First-principles data

hybrid DFT (HSE06) run on RbBaUS4 (I4mm) finished: calculated lowest direct bandgap = 2.14 eV
r2SCAN + spin-orbit coupling run on monoclinic AuRhF6 (C2/m) finished: valence-band spin splitting Δv = 0.00 meV, valence-band spin-splitting strength αv = 0.00 eV Å, spin splitting ΔCB = 0.00 meV, CB spin-splitting coefficient α = 0.00 eV Å